Relaxed structures from a DFT study of these cases:
- N on O's site with added F near the interface of amorphous SiO2 on amorphous InGaZnO4 (model 2)
- N on O's site near the interface of amorphous SiO2 on amorphous InGaZnO4 (model 2)

They can include metastable forms and reference structures, such as a clean host or a free molecule. Learned potentials proposed many of the starting structures, and made any amorphous part.

A periodic cell (FGa20In20NO149Si35Zn20, charge +4), relaxed in HSE06:
246
Lattice="11 0 0 0 11 0 0 0 26.7144" pbc="T T T"
In 10.97 9.307 0.002
Zn 8.872 1.309 0.127
O 6.909 1.579 0.274
Zn 10.579 3.656 0.43
O 7.053 4.102 0.543
O 6.553 7.061 0.604
O 6.868 9.628 0.7
Ga 2.534 10.752 0.942
Zn 2.838 7.918 1.07
O 9.683 10.79 1.059
Zn 5.993 0.242 1.287
O 9.912 8.04 1.259
Zn 2.345 2.892 1.538
Zn 0.081 6.505 1.525
O 4.142 0.156 1.692
O 9.468 2.599 1.686
O 0.881 4.4 1.773
O 1.56 9.357 1.772
O 8.998 5.505 1.887
O 3.959 6.632 1.868
O 1.645 1.143 1.983
In 8.485 9.355 2.045
Zn 10.699 1.063 2.116
In 7.844 3.615 2.488
In 5.81 6.877 2.562
O 3.345 3.613 2.969
O 1.24 6.954 3.112
In 2.827 5.596 3.268
O 7.555 7.809 3.268
O 6.221 10.493 3.259
O 6.676 2.21 3.438
Ga 4.417 10.375 3.365
In 0.117 3.812 3.575
Ga 8.591 6.166 3.586
Ga 1.552 8.747 3.6
Zn 4.779 2.549 3.724
O 6.751 5.306 3.687
O 3.447 8.894 3.841
O 8.724 10.479 3.916
Zn 1.823 0.958 4.046
O 0.074 1.832 4
O 9.246 4.353 4.226
O 3.736 0.827 4.302
Ga 7.185 0.649 4.457
O 0.816 10.179 4.62
O 4.283 6.356 4.701
O 9.714 7.166 4.669
Zn 8.484 8.701 4.822
Zn 10.116 0.421 4.954
O 1.465 4.761 5.018
O 4.632 3.657 5.412
Ga 5.746 5.24 5.37
Ga 3.61 7.866 5.607
O 1.681 8.018 5.649
O 8.583 1.488 5.739
O 6.057 0.787 5.925
Ga 2.819 3.719 5.889
In 0.189 6.521 5.918
O 2.226 1.975 6.118
In 8.932 3.506 6.116
In 4.008 0.369 6.327
O 4.617 9.286 6.289
O 6.416 6.614 6.478
O 7.95 9.188 6.514
Ga 0.921 9.654 6.532
O 6.964 4.131 6.552
Zn 5.985 2.518 6.774
O 10.834 0.232 6.905
Zn 6.219 8.497 6.968
O 9.306 5.409 7.068
O 2.434 10.349 7.341
Ga 0.9 1.693 7.394
O 10.548 2.981 7.419
O 3.708 7.2 7.483
Zn 8.956 0.774 7.582
O 3.19 4.218 7.613
O 10.731 8.436 7.633
Ga 7.532 5.773 7.654
O 1.01 6.11 7.797
O 4.793 1.444 8.045
Ga 8.904 8.732 7.984
Ga 2.793 5.852 8.244
Zn 10.735 4.639 8.33
In 3.636 9.057 8.477
O 7.659 1.878 8.763
Zn 3.572 2.701 8.814
O 7.992 7.353 8.841
O 8.475 10.317 8.848
O 5.75 9.293 8.917
In 6.333 0.309 9.026
O 1.722 2.103 8.999
Ga 0.428 7.423 9.218
O 7.093 4.94 9.353
F 0.898 10.649 9.637
O 10.394 5.885 9.758
O 2.241 8.129 9.769
O 2.466 5.671 10.074
Ga 8.67 5.525 10.238
O 10.037 1.239 10.309
O 3.601 10.489 10.299
Ga 8.512 2.212 10.396
O 4.264 3.636 10.394
Zn 9.71 10.301 10.39
Ga 0.836 1.532 10.491
Ga 5.629 4.898 10.535
O 5.104 6.699 10.576
In 6.769 8.185 10.589
O 10.774 8.529 10.605
N 4.548 0.246 10.668
O 9.049 3.859 11.036
Ga 3.348 6.98 11.145
Ga 2.664 4.202 11.171
In 1.56 9.537 11.381
O 8.076 6.668 11.543
O 1.242 3.153 11.568
O 8.457 9.353 11.583
O 4.436 0.789 11.73
O 7.399 1.436 11.672
O 1.231 0.54 11.977
Zn 10.62 4.207 12.199
O 5.856 9.183 12.23
O 6.121 4.5 12.294
In 9.864 7.814 12.395
O 3.006 8.305 12.355
O 3.145 5.342 12.579
O 0.002 6.032 12.706
In 7.299 10.612 12.806
Zn 7.168 2.86 12.931
O 0.434 9.034 13.24
In 7.426 5.828 13.323
In 4.26 9.566 13.522
In 1.317 1.683 13.647
Zn 1.489 6.092 13.785
O 8.458 4.139 13.904
In 4.509 4.424 13.884
O 10.806 3.111 13.98
O 8.645 7.293 14.093
O 2.49 10.606 14.065
O 5.633 0.015 14.186
O 8.711 0.126 14.157
O 5.72 2.671 14.229
O 2.79 2.964 14.408
O 5.664 6.186 14.397
Si 1.162 9.767 14.491
Si 9.645 3.705 14.963
O 0.168 10.964 15.045
Si 5.591 1.317 15.15
O 2.489 6.264 15.314
O 4.21 8.218 15.368
Si 9.562 10.642 15.401
Si 5.535 7.253 15.635
Si 8.406 7.867 15.595
O 6.807 8.244 15.648
O 1.561 8.72 15.634
O 9.463 9.054 15.701
O 8.967 2.646 15.924
Si 3.286 2.717 15.949
O 10.201 4.909 15.914
O 4.202 1.399 15.982
Si 2.712 7.669 16.03
O 6.765 1.232 16.214
O 4.245 4.06 16.16
O 8.583 6.75 16.715
O 9.128 0.282 16.807
Si 8.193 1.581 16.843
O 2.069 2.566 16.943
O 5.328 6.356 16.942
Si 9.62 5.635 17.271
Si 4.962 4.857 17.436
O 2.901 7.708 17.601
O 6.288 4.078 17.847
O 0.39 1.069 18.235
O 8.818 4.616 18.198
O 10.72 6.368 18.177
O 7.979 2.146 18.319
Si 1.657 2.069 18.433
O 3.861 4.895 18.582
Si 7.621 3.669 18.694
O 2.868 1.265 19.163
O 1.244 3.396 19.23
Si 2.769 8.093 19.17
O 9.872 9.941 19.266
O 3.193 9.626 19.403
Si 10.785 0.264 19.51
Si 0.019 6.788 19.729
O 1.274 7.791 19.662
O 3.736 7.122 20.002
Si 3.908 5.53 20.089
Si 2.674 10.966 20.145
O 7.423 3.771 20.267
O 9.902 1.314 20.376
O 1.088 10.837 20.383
O 9.849 7.626 20.466
Si 1.297 4.173 20.642
O 0.283 5.428 20.571
Si 9.37 9.157 20.623
O 5.353 5.298 20.674
O 2.77 4.773 20.929
O 7.779 9.161 20.954
Si 6.539 4.514 21.387
O 3.384 0.186 21.569
Si 9.387 0.75 21.803
O 0.993 3.07 21.78
O 9.909 10.168 21.835
O 7.774 0.647 21.903
O 7.406 5.633 22.115
O 5.634 10.011 22.122
Si 7.227 10.122 22.156
O 5.901 3.382 22.331
Si 4.396 10.812 22.759
O 9.99 1.731 22.934
Si 0.422 2.454 23.137
O 9.627 5.091 23.329
O 8.899 7.504 23.327
Si 8.278 6.002 23.4
O 4.974 1.148 23.457
Si 5.327 2.698 23.636
O 7.771 9.786 23.659
O 3.7 9.908 23.913
O 1.319 1.363 23.963
O 3.931 3.401 24.145
O 0.458 3.63 24.252
O 0.917 6.164 24.309
Si 8.838 8.767 24.322
Si 10.75 5.055 24.448
O 7.467 5.708 24.738
O 6.421 2.903 24.825
O 3.189 7.439 24.784
O 10.214 9.377 24.842
Si 3.937 8.849 25.1
O 5.527 8.575 25.283
Si 2.073 6.451 25.39
Si 1.086 1.425 25.561
Si 3.412 3.589 25.64
O 8.118 8.18 25.699
O 2.781 5.048 25.88
O 10.14 5.131 25.982
O 10.657 1.944 26.124
O 2.265 2.495 26.183
O 1.373 10.968 26.209
Si 6.246 2.972 26.419
Si 6.667 8.397 26.38
In 8.179 5.849 26.615
O 3.428 9.338 26.557
O 4.631 3.209 26.684
O 1.37 7.143 26.701

A periodic cell (FGa20In20NO149Si35Zn20, charge -1, net moment 1 μB), relaxed in HSE06:
246
Lattice="11 0 0 0 11 0 0 0 26.7144" pbc="T T T"
In 8.342 5.675 0.01
In 0.018 9.074 0.076
O 3.563 9.085 0.127
Zn 9.021 1.176 0.213
O 6.961 1.403 0.164
O 7.23 3.898 0.52
Zn 10.728 3.534 0.624
O 6.72 6.859 0.7
O 6.875 9.44 0.887
Zn 5.907 0.08 0.97
O 9.772 10.591 0.98
Ga 2.57 10.561 1.103
Zn 2.706 7.605 1.234
O 9.815 7.917 1.362
O 9.511 2.425 1.736
O 4.009 6.289 1.696
O 4.251 0.047 1.803
Zn 2.347 2.61 1.755
O 1.484 9.214 1.796
O 0.994 4.103 2.033
O 9.067 5.365 2.018
O 1.658 0.889 2.146
Zn 10.753 6.569 2.31
In 8.55 9.292 2.284
Zn 10.58 0.799 2.436
In 7.935 3.471 2.602
In 5.773 6.691 2.576
O 1.541 6.875 2.915
O 3.539 3.389 2.978
In 2.897 5.314 3.204
O 6.636 2.09 3.418
O 7.501 7.691 3.414
Ga 4.595 10.309 3.496
O 8.954 10.905 3.529
O 6.797 5.128 3.633
Ga 1.655 8.629 3.622
O 3.557 8.805 3.686
O 6.404 10.272 3.732
Ga 8.535 6.032 3.78
In 0.128 3.675 3.867
Zn 4.835 2.464 4.034
O 0.198 1.693 4.218
Zn 1.948 0.859 4.253
O 10.123 6.758 4.35
O 9.188 4.118 4.362
O 4.489 6.327 4.397
O 3.901 0.678 4.507
Ga 7.388 0.744 4.465
O 0.95 10.058 4.593
Zn 10.09 0.16 5.146
O 1.604 4.716 5.058
Zn 6.932 8.748 5.077
Ga 5.78 5.23 5.329
Ga 3.75 7.789 5.419
O 1.822 7.84 5.518
O 4.596 3.745 5.592
O 8.667 1.453 5.672
O 5.052 9.105 5.897
O 8.377 9.626 6.023
Ga 2.809 3.692 6.116
In 0.23 6.442 6.11
O 6.689 6.829 6.099
O 2.414 1.882 6.239
O 6.216 1.036 6.259
In 9.066 3.383 6.437
O 7.066 4.326 6.405
Ga 1.125 9.541 6.442
In 4.354 0.141 6.535
O 0.034 0.039 6.886
O 9.548 5.443 7.01
O 4.041 6.754 6.986
O 2.728 9.944 7.247
Zn 7.928 0.541 7.326
Ga 0.928 1.554 7.337
Zn 6.21 2.787 7.283
O 10.985 3.133 7.272
Ga 7.777 5.923 7.32
Zn 5.607 7.867 7.44
O 10.874 8.396 7.398
Ga 9.051 8.907 7.534
O 2.77 4.204 7.891
O 1.151 6.241 8.084
O 8.092 2.429 8.158
Ga 3.046 6.098 8.339
O 8.182 7.524 8.377
O 4.423 0.709 8.605
Zn 0.696 4.383 8.584
O 8.408 10.219 8.716
Zn 3.37 2.566 8.906
O 1.664 1.516 9.018
O 5.42 3.147 8.997
O 7.257 5.313 9.033
O 5.443 8.917 8.953
Ga 0.649 7.857 9.206
In 3.534 9.803 9.173
O 2.596 7.798 9.549
O 4.219 5.822 9.771
Ga 8.565 2.78 9.899
Ga 5.712 4.724 9.905
Ga 8.75 6.148 9.899
O 0.555 9.611 9.991
Zn 9.877 10.595 9.979
O 9.909 1.532 10.092
O 10.313 7.128 10.207
In 7.087 8.986 10.181
Ga 0.622 2.031 10.448
N 1.145 3.867 10.444
In 5.308 1.408 10.457
O 9.289 4.399 10.543
O 3.745 2.736 10.878
O 7.313 2.113 11.119
Ga 3.632 7.124 11.103
O 3.434 10.647 11.055
O 7.874 7.193 11.188
O 6.097 10.61 11.273
O 8.75 9.774 11.441
Ga 2.659 3.984 11.631
O 6.102 4.803 11.695
O 5.269 7.903 11.655
In 1.526 10.134 11.782
O 0.836 1.107 11.982
O 3.01 5.739 12.22
In 9.612 7.974 12.281
O 2.688 8.347 12.331
In 7.676 0.402 12.39
Zn 9.964 4.648 12.388
In 4.486 9.641 12.569
In 6.55 6.539 12.716
Zn 6.741 3.415 12.914
O 10.738 6.324 12.855
Zn 1.48 6.973 13.179
O 0.194 9.104 13.257
O 6.192 1.633 13.445
O 2.46 3.52 13.384
O 10.389 3.111 13.742
O 8.291 4.441 13.688
In 1.167 1.919 13.859
O 8.071 7.496 13.864
O 2.04 10.797 13.892
In 3.596 5.054 14.248
O 8.418 10.928 14.162
F 5.427 4.122 14.273
O 5.123 6.691 14.265
O 5.229 10.4 14.252
Si 0.88 9.89 14.532
Si 5.456 0.919 14.717
Si 9.271 3.696 14.776
O 2.269 6.524 15.026
O 4.06 1.655 15.119
O 10.822 10.924 15.189
Si 9.262 10.528 15.427
Si 8.09 7.801 15.46
O 8.399 2.615 15.599
Si 5.206 7.425 15.709
O 1.341 8.866 15.678
O 9.185 8.942 15.732
O 1.586 2.416 15.762
O 3.944 8.417 15.844
O 9.984 4.631 15.921
O 6.582 8.214 15.91
Si 2.463 7.781 16.039
O 6.342 1.045 16.075
Si 3.11 2.431 16.152
O 3.706 4.014 16.267
O 8.441 6.581 16.439
Si 7.769 1.531 16.623
O 8.78 0.289 16.762
O 4.971 6.248 16.815
Si 9.4 5.51 17.147
Si 4.684 4.768 17.361
O 6.069 4.011 17.565
O 2.352 7.445 17.609
O 3.187 1.856 17.654
O 7.667 2.123 18.123
O 10.482 6.245 18.11
O 8.541 4.615 18.17
O 0.747 0.764 18.429
Si 7.321 3.639 18.517
Si 2.044 1.731 18.773
O 3.908 4.758 18.757
Si 2.492 7.889 19.148
O 1.454 3.165 19.233
O 9.889 9.75 19.279
O 2.899 9.432 19.389
Si 10.857 0.038 19.579
Si 10.803 6.529 19.68
O 1.088 7.489 19.818
O 3.627 7.057 19.918
O 2.902 1.043 19.968
O 7.013 3.773 20.082
Si 3.821 5.492 20.19
O 9.913 1.115 20.358
O 0.074 5.097 20.415
O 9.654 7.404 20.439
Si 2.55 10.565 20.499
Si 1.25 3.991 20.608
Si 9.294 8.974 20.612
O 0.956 10.52 20.665
O 2.603 4.798 20.983
O 5.174 5.399 21.02
O 7.706 9.058 20.975
Si 6.404 4.45 21.406
Si 9.416 0.578 21.81
O 0.994 2.882 21.761
O 9.826 9.963 21.849
O 3.23 10.386 21.923
O 7.8 0.534 21.951
O 7.464 5.373 22.162
Si 7.276 10.004 22.25
O 5.82 3.252 22.303
O 5.688 9.881 22.341
O 10.079 1.516 22.938
Si 4.4 10.581 22.992
Si 0.497 2.278 23.166
O 8.824 7.371 23.337
O 4.802 1.095 23.355
O 9.696 4.991 23.374
Si 8.307 5.831 23.456
Si 5.26 2.604 23.637
O 7.874 9.691 23.732
O 1.41 1.232 24.023
O 3.927 3.358 24.21
O 0.524 3.491 24.216
O 0.988 6.013 24.296
O 3.896 9.886 24.344
Si 8.903 8.611 24.377
Si 10.826 4.902 24.493
O 6.416 2.744 24.771
O 7.561 5.553 24.829
O 3.272 7.336 24.823
O 10.331 9.116 24.848
Si 2.093 6.389 25.413
Si 4.04 8.661 25.37
O 5.627 8.348 25.452
Si 1.213 1.295 25.65
Si 3.459 3.531 25.74
O 8.201 8.083 25.772
O 2.779 4.976 25.947
O 10.239 4.914 26.022
O 10.792 1.857 26.168
O 2.369 2.39 26.265
O 1.554 10.842 26.26
Si 6.343 2.85 26.389
Si 6.788 8.216 26.536
O 1.341 7.176 26.598
O 4.75 3.163 26.688

A periodic cell (FGa20In20NO149Si35Zn20, charge -2), relaxed in HSE06:
246
Lattice="11 0 0 0 11 0 0 0 26.7144" pbc="T T T"
In 8.333 5.668 0.048
O 6.949 1.377 0.132
In 0.007 9.048 0.101
O 3.537 9.068 0.131
Zn 9.013 1.142 0.222
O 7.226 3.873 0.512
Zn 10.701 3.512 0.645
O 6.707 6.857 0.714
O 6.85 9.435 0.91
Zn 5.909 0.096 1.028
O 9.759 10.559 0.995
Ga 2.552 10.541 1.129
Zn 2.689 7.578 1.247
O 9.791 7.877 1.363
O 9.48 2.39 1.735
O 3.997 6.268 1.702
O 4.237 0.019 1.826
Zn 2.329 2.582 1.778
O 1.468 9.186 1.811
O 0.972 4.065 2.045
O 9.051 5.328 2.033
O 1.639 0.866 2.162
Zn 10.727 6.546 2.346
In 8.528 9.253 2.306
Zn 10.554 0.771 2.464
In 7.905 3.429 2.616
In 5.756 6.666 2.596
O 3.566 3.381 2.929
O 1.53 6.844 2.911
In 2.887 5.285 3.225
O 6.6 2.033 3.403
O 7.492 7.65 3.431
Ga 4.57 10.281 3.523
O 8.928 10.87 3.538
O 6.769 5.086 3.632
Ga 1.638 8.591 3.649
O 3.536 8.777 3.708
O 6.379 10.23 3.75
Ga 8.516 5.977 3.812
In 0.104 3.65 3.885
Zn 4.801 2.432 4.044
O 0.162 1.663 4.223
Zn 1.91 0.834 4.323
O 9.155 4.064 4.359
O 4.465 6.3 4.401
O 10.117 6.701 4.354
O 3.871 0.65 4.531
Ga 7.354 0.709 4.492
O 0.922 10.022 4.611
O 1.586 4.672 5.065
Zn 6.916 8.704 5.11
Zn 10.055 0.102 5.175
Ga 5.738 5.181 5.336
Ga 3.729 7.755 5.449
O 1.799 7.794 5.523
O 4.536 3.712 5.582
O 8.65 1.413 5.68
O 5.042 9.058 5.928
O 8.387 9.574 6.025
O 6.647 6.781 6.086
O 6.203 0.99 6.248
Ga 2.763 3.654 6.17
In 0.206 6.393 6.153
O 2.353 1.845 6.266
O 7.034 4.261 6.379
In 9.069 3.329 6.465
Ga 1.102 9.509 6.467
In 4.344 0.094 6.558
O 0.018 0.012 6.904
O 9.496 5.388 6.932
O 4.006 6.699 6.993
O 2.717 9.895 7.246
Zn 6.195 2.742 7.296
Ga 7.74 5.864 7.291
Zn 7.915 0.496 7.351
Ga 0.895 1.522 7.421
O 10.964 3.108 7.374
O 10.868 8.36 7.413
Zn 5.587 7.784 7.48
Ga 9.037 8.878 7.566
O 2.74 4.163 7.935
O 1.091 6.163 8.117
O 8.07 2.374 8.156
O 8.22 7.437 8.336
Ga 2.988 6.075 8.357
O 4.411 0.646 8.608
O 8.386 10.182 8.728
Zn 0.67 4.319 8.796
Zn 3.32 2.526 8.961
O 5.363 3.103 8.973
O 7.121 5.351 8.986
O 5.435 8.843 8.986
O 1.637 1.446 9.094
Ga 0.632 7.825 9.227
In 3.528 9.741 9.185
O 2.564 7.77 9.509
O 4.189 5.818 9.762
Ga 8.678 6.154 9.842
Ga 8.566 2.754 9.891
Ga 5.652 4.678 9.893
O 0.496 9.58 10.017
Zn 9.813 10.568 10.016
O 9.899 1.502 10.181
O 10.297 7.084 10.221
O 9.229 4.421 10.356
In 6.941 8.913 10.378
In 5.283 1.364 10.463
Ga 0.627 2.03 10.547
N 0.992 3.872 10.697
O 3.758 2.692 10.909
O 7.275 2.125 11.088
Ga 3.711 7.075 11.129
O 3.446 10.586 11.057
O 7.872 7.141 11.205
O 6.066 10.62 11.337
O 8.697 9.726 11.485
Ga 2.625 3.92 11.638
O 5.992 4.792 11.678
O 5.312 7.911 11.749
In 1.532 10.109 11.75
Zn 10.598 4.695 11.85
O 0.865 1.08 12.106
O 3.054 5.678 12.229
O 2.69 8.25 12.248
In 9.649 7.941 12.259
In 7.683 0.429 12.369
In 4.372 9.628 12.724
Zn 6.694 3.409 12.846
In 6.699 6.404 12.804
O 10.78 6.318 12.851
Zn 1.523 6.937 13.157
O 0.249 9.09 13.266
O 2.463 3.489 13.426
O 6.218 1.637 13.451
O 10.276 3.432 13.621
O 8.04 4.76 13.593
O 2.405 10.434 13.799
O 8.961 0.602 13.878
In 0.915 2.143 13.867
O 8.126 7.644 13.869
In 3.636 5.035 14.21
F 5.411 4.038 14.298
O 5.199 6.641 14.286
O 5.434 10.373 14.28
Si 1.096 9.816 14.475
Si 9.127 4.069 14.579
Si 5.57 0.905 14.751
O 2.311 6.492 15.043
O 0.157 0.019 15.051
O 4.16 1.566 15.224
Si 9.527 10.935 15.19
O 8.248 2.988 15.428
Si 8.144 8.106 15.414
O 9.011 9.448 15.477
O 1.601 2.342 15.736
Si 5.266 7.378 15.719
O 1.368 8.825 15.72
O 9.838 4.932 15.793
O 6.61 8.212 15.944
O 3.991 8.363 15.852
O 6.575 1.058 16.037
Si 3.125 2.388 16.126
Si 2.505 7.74 16.059
O 3.683 3.985 16.242
O 9.172 0.78 16.516
Si 7.935 1.81 16.47
O 8.822 7.153 16.513
O 5.055 6.188 16.826
Si 9.37 5.771 17.087
Si 4.599 4.747 17.371
O 2.415 7.425 17.642
O 3.16 1.873 17.658
O 5.877 3.889 17.78
O 8.229 5.011 17.947
O 7.887 2.37 17.992
O 10.52 6.132 18.178
O 0.742 0.756 18.432
Si 7.328 3.792 18.474
O 3.692 4.863 18.686
Si 2.029 1.734 18.776
Si 2.512 7.881 19.178
O 1.427 3.155 19.264
O 9.875 9.746 19.277
O 2.917 9.429 19.404
Si 10.853 0.029 19.577
Si 10.826 6.506 19.721
O 1.09 7.497 19.823
O 2.891 1.043 19.971
O 3.611 7.064 20.022
O 7.244 3.829 20.087
Si 3.797 5.479 20.169
O 9.912 1.105 20.361
O 0.114 5.104 20.505
O 9.665 7.394 20.452
Si 2.548 10.565 20.503
Si 1.269 3.97 20.649
Si 9.294 8.961 20.613
O 0.953 10.502 20.659
O 5.228 5.307 20.835
O 2.645 4.743 21.028
O 7.705 9.038 20.978
Si 6.466 4.441 21.36
Si 9.407 0.566 21.807
O 1.002 2.848 21.785
O 9.822 9.953 21.847
O 7.789 0.518 21.933
O 3.223 10.394 21.932
O 7.405 5.421 22.203
Si 7.27 9.989 22.247
O 5.854 3.246 22.255
O 5.682 9.859 22.338
O 10.059 1.501 22.942
Si 4.404 10.579 22.993
Si 0.479 2.255 23.183
O 4.829 1.094 23.324
O 9.656 4.982 23.394
O 8.819 7.374 23.363
Si 8.28 5.843 23.488
Si 5.285 2.608 23.6
O 7.871 9.697 23.731
O 1.391 1.21 24.035
O 3.944 3.35 24.178
O 0.491 3.477 24.22
O 0.964 5.997 24.296
Si 8.891 8.619 24.398
O 3.903 9.896 24.353
Si 10.798 4.888 24.506
O 6.436 2.75 24.74
O 3.247 7.345 24.805
O 7.544 5.574 24.866
O 10.322 9.119 24.867
Si 2.083 6.379 25.401
Si 4.022 8.66 25.376
O 5.606 8.335 25.465
Si 1.209 1.278 25.664
Si 3.462 3.516 25.711
O 8.178 8.109 25.788
O 2.789 4.966 25.908
O 10.222 4.897 26.036
O 10.787 1.839 26.179
O 2.369 2.382 26.244
O 1.552 10.828 26.275
Si 6.348 2.834 26.363
O 1.335 7.155 26.594
Si 6.766 8.216 26.555
O 4.754 3.144 26.651

A periodic cell (Ga20In20NO149Si35Zn20, charge +7), relaxed in HSE06:
245
Lattice="11 0 0 0 11 0 0 0 26.7144" pbc="T T T"
O 1.397 7.069 0.016
Zn 10.608 3.543 0.48
O 7.283 3.922 0.454
Zn 5.781 0.122 0.636
O 6.661 6.963 0.6
O 6.75 9.492 0.848
O 9.62 10.631 0.754
Zn 2.905 7.917 0.997
Ga 2.554 10.735 0.977
O 9.996 7.973 1.291
Zn 2.267 2.824 1.48
Zn 0.112 6.41 1.594
O 4.22 0.236 1.701
O 1.607 9.302 1.722
O 0.92 4.417 1.841
O 3.965 6.592 1.766
Zn 10.495 0.831 2.007
O 1.502 1.085 2.011
O 9.716 2.647 2.019
O 9.028 5.549 1.999
In 8.576 9.274 2.047
In 7.936 3.719 2.49
In 5.804 6.883 2.486
O 3.509 3.588 2.635
In 2.833 5.469 3.09
O 6.646 2.26 3.195
O 1.254 6.933 3.251
O 7.489 7.903 3.359
Ga 4.558 10.466 3.368
O 9.077 10.93 3.398
In 0.014 3.605 3.547
Ga 1.659 8.764 3.54
Zn 4.762 2.569 3.568
O 6.786 5.342 3.581
Ga 8.614 6.251 3.735
O 3.566 8.957 3.69
O 6.351 10.473 3.766
Ga 7.552 0.866 3.93
Zn 1.827 0.878 3.963
O 3.774 0.864 4.34
O 9.226 4.299 4.363
O 4.315 6.406 4.532
O 0.891 10.149 4.539
O 0.366 1.932 4.604
O 1.662 4.634 4.811
O 9.711 7.042 4.915
Zn 10.172 0.429 5.017
Zn 6.929 8.939 4.957
Ga 5.737 5.338 5.174
O 4.597 3.713 5.269
In 0.559 6.441 5.41
O 8.324 1.492 5.546
Ga 3.782 7.961 5.47
O 1.866 8.086 5.614
O 5.006 9.325 5.911
Ga 2.846 3.792 5.965
O 6.532 6.838 6.16
In 3.963 0.235 6.324
In 8.932 3.443 6.258
O 6.892 4.272 6.337
Ga 0.962 9.606 6.466
O 2.575 2.053 6.637
O 7.793 9.61 6.588
Zn 5.757 2.835 6.655
O 10.928 0.144 6.826
Zn 7.571 0.506 7.064
O 5.618 1.073 7.122
O 3.986 7.36 7.335
O 2.54 10.161 7.341
Ga 0.818 1.65 7.355
O 10.674 3.067 7.362
Ga 7.366 5.827 7.444
O 1.136 5.934 7.353
Zn 6.003 8.347 7.392
O 3.387 4.445 7.644
O 9.016 5.083 7.646
O 10.693 8.608 7.727
Ga 8.857 8.882 7.889
Ga 2.822 6.162 8.118
Zn 10.853 4.82 8.21
O 7.654 1.788 8.613
Zn 3.203 2.766 8.634
O 7.963 7.391 8.58
In 3.524 8.966 8.718
O 1.621 1.787 9.056
O 6.791 5.178 9.144
O 5.548 9.164 9.109
O 2.147 7.553 9.304
Ga 0.338 7.756 9.277
O 8.206 9.991 9.316
O 4.375 0.766 9.46
O 10.525 6.169 9.744
In 6.532 0.421 9.783
Ga 8.595 5.792 9.757
Ga 8.671 2.43 10.028
O 3.917 5.859 10.125
Ga 5.458 4.663 10.217
O 2.768 10.573 10.177
O 10.103 1.31 10.258
O 4.147 3.316 10.268
N 3.674 0.419 10.449
O 9.155 4.117 10.502
Zn 9.687 10.45 10.534
Ga 0.756 1.963 10.63
In 7.048 8.554 10.666
O 0.036 8.987 10.688
O 1.213 3.725 11.117
Ga 2.908 4.379 11.118
O 7.49 1.72 11.318
O 8.219 6.859 11.295
Zn 10.675 4.936 11.487
O 3.842 0.825 11.556
Ga 3.986 6.953 11.646
O 6.064 10.32 11.551
O 6.035 4.626 11.943
O 3.243 8.589 11.861
In 1.557 9.829 11.899
O 8.621 9.56 11.981
O 1.111 0.935 12.129
O 5.647 7.619 12.17
In 9.825 7.938 12.54
O 3.157 5.506 12.553
Zn 7.017 3.144 12.684
O 10.927 6.223 12.827
In 7.563 0.172 12.883
In 7.064 6.115 13.004
In 4.65 9.546 13.075
O 0.433 9.023 13.49
O 8.256 4.417 13.67
O 9.289 0.698 13.935
O 6.369 1.795 13.855
In 0.854 1.853 13.939
O 2.662 10.255 13.879
O 8.435 7.318 14.077
O 10.723 3.515 14.152
O 5.944 10.412 14.384
O 2.645 2.974 14.479
In 3.631 4.997 14.461
O 5.494 6.007 14.519
Zn 0.44 5.713 14.557
Si 1.352 9.704 14.646
Si 9.291 3.954 14.825
O 0.434 0.019 15.134
Si 5.848 0.898 15.091
O 9.101 9.428 15.308
Si 9.729 10.906 15.255
O 2.139 6.147 15.43
O 4.069 7.889 15.533
Si 8.269 8.06 15.514
O 4.348 1.245 15.587
O 8.541 2.927 15.769
O 9.918 5.178 15.814
Si 5.465 7.068 15.779
O 6.664 8.12 15.762
Si 3.378 2.475 15.873
O 1.562 8.71 15.871
O 4.251 3.866 16.207
Si 2.611 7.537 16.215
O 6.823 1.012 16.36
O 9.388 0.629 16.63
Si 8.215 1.713 16.79
O 8.865 7.288 16.775
O 2.244 2.187 16.93
O 5.383 6.116 17.067
Si 9.47 5.891 17.282
Si 4.926 4.645 17.557
O 2.786 7.438 17.771
O 6.137 3.743 18.023
O 8.413 4.94 17.986
O 10.701 6.214 18.241
O 0.489 0.848 18.258
O 8.223 2.293 18.272
Si 1.757 1.841 18.451
O 3.751 4.769 18.612
Si 7.619 3.722 18.697
O 2.952 1.067 19.218
O 1.335 3.212 19.178
Si 2.725 7.915 19.332
O 9.903 9.776 19.278
Si 10.837 0.089 19.538
O 3.204 9.435 19.506
Si 10.994 6.622 19.81
O 1.222 7.655 19.816
Si 3.891 5.356 20.142
O 3.685 6.943 20.156
Si 2.704 10.8 20.221
O 7.617 3.846 20.28
O 9.949 1.172 20.358
O 1.117 10.678 20.448
O 9.793 7.451 20.508
Si 1.326 3.97 20.613
O 0.298 5.222 20.565
O 5.401 5.154 20.566
Si 9.359 9.008 20.635
O 2.793 4.55 20.987
O 7.768 9.043 20.964
Si 6.586 4.452 21.367
O 3.396 0.094 21.635
O 0.974 2.863 21.73
O 7.777 0.561 21.827
Si 9.393 0.628 21.774
O 9.894 10.038 21.835
O 5.647 9.918 22.148
Si 7.236 10.047 22.137
O 5.909 3.246 22.193
O 7.32 5.574 22.224
Si 4.437 10.744 22.794
O 9.975 1.583 22.946
Si 0.408 2.321 23.112
O 8.859 7.494 23.334
O 9.607 5.085 23.389
Si 8.255 5.99 23.448
O 5.038 1.075 23.497
Si 5.374 2.643 23.554
O 7.798 9.808 23.668
O 1.327 1.265 23.961
O 3.743 9.858 23.964
O 3.984 3.345 24.098
O 0.428 3.525 24.199
Si 8.862 8.771 24.305
O 0.966 6.052 24.351
Si 10.772 4.963 24.456
O 6.53 2.951 24.67
O 7.481 5.773 24.824
O 10.277 9.353 24.77
O 3.216 7.405 24.885
Si 4.003 8.803 25.13
O 5.592 8.505 25.298
Si 2.12 6.355 25.428
Si 1.137 1.354 25.552
Si 3.511 3.513 25.612
O 8.193 8.283 25.756
O 2.863 4.962 25.9
O 10.201 5.008 26.02
O 10.687 1.861 26.141
O 2.328 2.425 26.168
O 1.433 10.909 26.223
Zn 8.903 0.967 26.302
Si 6.394 2.905 26.266
Si 6.721 8.317 26.404
O 4.784 3.098 26.582
In 8.293 5.779 26.648
In 0.03 9.156 26.631
O 3.593 9.384 26.602
O 7.002 1.409 26.67
